compound	space group	method	σ_abs/V for a small spherical nanoparticle in water at λ = 400–700 nm [μm²/μm³]	σ_abs/V for a small spherical nanoparticle in water at λ = 700–1350 nm [μm²/μm³]
monoclinic Ag3Pd2Ca2	C2/m, no. 12	r²SCAN	29	6.7